According to MS1, In4PAs2Sb (P-4m2) has a formation energy of -0.20 eV/atom.